ZrNi2Si2 (I4/mmm) was studied in r²SCAN+SOC, where its N(E) within ~0.4 eV of EF equals 0.582 states/eV per atom.

Ga3AlP2Sb2 (Pmm2) was studied in GAM, where its bulk modulus K equals 55 GPa.

Within SevenNet-l3i5 (machine-learned potential), the (11-20) facet of hexagonal GaNiPtSc (P6_3mc) (10.4-Å-thick slab) is found to have a γ_surf of 1.3 J/m^2.

In the lab, AgCl (Fm-3m) shows an ionisation energy of 6 eV (photoemission threshold). Within HSE06 hybrid DFT, the (110) facet of tetragonal silver monochloride (P4_2/mnm) (12.5-Å-thick slab) (remark: doubtful: the cells may differ in a second way, such as a distortion that only some of them made, so their differences needn't come from the stated change) is found to have an ionisation energy of 7.3 eV.

The (100) facet of tetragonal B2LaNRh2 (I4/mmm) (3.9-Å-thick slab) was studied in HSE06 hybrid DFT (remark: doubtful: this k-mesh is coarse for a metal), where its conduction band minimum below the vacuum level equals 3.8 eV.

Within HSE06 hybrid DFT, Al substituting for In (next to 1 P and 3 Sb) in InGaPSb (Cm) (1 in 9) (remark: doubtful: it includes the strain energy of another functional's geometry) is found to have a substitution energy E_sub of -0.5 eV.

A palladium-for-nickel substitution in tetragonal H4Na2Ni (I4/mmm) (1 out of 9) was studied in HSE06 hybrid DFT (remark: doubtful: it includes the strain energy of another functional's geometry), where its substitution energy E_sub equals -0.4 eV.

Within r2SCAN meta-GGA, Li substituting for Ga (site 2 of 2) in SrPd2Ga (C2/m) (1 in 9) is found to have a N(E) within ~0.4 eV of EF of 0.378 states/eV per atom.